Computed values

crystal	symmetry	functional	remark	formation energy [eV per atom]
rhombohedral C1 F2 La2	R-3m	rev-vdW-DF2	-	-2.34
orthorhombic Cu3 Ga1 S6	Cmmm	MS-B86bl	doubtful: it relaxed to a cell whose proportions differ from the given one's by over 8%	0.11
trigonal C4 Mo1 Si2 Ta1	P3m1	RPA@r2SCAN	-	0.21
cubic Ca6 F1 N1 Si1 Sn1	F-43m	PET-MAD-S 1.6 (machine-learned potential)	-	-1.34